DFT results

DFT-PBEsol predicts that MgScNiCu(110) surface in F-43m, No. 216 (6.6 Å thick layer) has a surface energy of 1.39 J/m^2.
DFT-HSE06 gives the (110) surface of CoNi2B in Cmcm (12.9 Å film) (remark: doubtful: it includes the strain energy of another functional's geometry) a surface energy of 2.45 J/m^2.
PET-OMat-S (machine-learned potential) predicts that MoFe2B4(001) surface in Immm, No. 71 (18.8 Å thick layer) has a surface energy of 2.40 J/m^2.
DFT-r2SCAN gives Pt2NiIn4(10-11) surface in R-3m, No. 166 (10.9 Å thick layer) a surface energy of 0.83 J/m^2.
DFT-HSE06 gives YGaF6(001) surface in Fm-3m, No. 225 (12.2 Å thick layer) a surface energy of 0.69 J/m^2.
SevenNet-l3i5 (machine-learned potential) gives SrBiF5(010) surface in C2/c, No. 15 (8.0 Å thick layer) a surface energy of 0.47 J/m^2.
DFT-HSE06 predicts that a (001)-oriented surface of MnSi2 (manganese disilicide) in I4/mmm, No. 139 (3.7 Å thick layer) (remark: doubtful: it includes the strain energy of another functional's geometry) has a surface energy of 1.28 J/m^2.
DFT (LDA) gives V4ZnC2S(11-20) surface in P-6m2, No. 187 (6.0 Å thick layer) (remark: doubtful: it includes the strain energy of another functional's geometry) a surface energy of 2.77 J/m^2.